## Ga3AlAs2PSb (space group Pm, no. 6)
PW91 results
energy of mixing from Ga3AlAs3Sb and Ga3AlP3Sb in the Pmm2 structure: 6.130 meV/atom